Simulation summary

DFT (r2SCAN) predicts that orthorhombic B10 Ce2 Ni1 [Pbam] has a B 2p orbital occupancy per atom of 2.4 and a normalized first moment of the occupied B 2p projected density of states about EF of -5.00 eV.
r2SCAN+U+rVV10 gives trigonal Br9 Cr2 Cs3 Sr1 [P-3m1] an orbital-resolved DOS at EF for Sr 4d (eV⁻¹ per Sr atom) of 0.014, an orbital-resolved DOS at EF for Cr 3d (eV⁻¹ per Cr atom) of 0.39 and an orbital-resolved DOS at EF for Br 4p (eV⁻¹ per Br atom) of 0.028.
r2SCAN+rVV10 predicts that orthorhombic Ba3 Te4 Y1 [Cmmm] has a L* value of 48, a redness (a*) of 0.00, a b* (CIELAB color) of -14 and a C* value in CIELAB color space of 14.
r2SCAN+rVV10 gives monoclinic C₈H₁₀N₄OS₂ [P2₁] an electron effective mass along the a axis of 2.1 mₑ and a b-axis electron effective mass of 11 mₑ.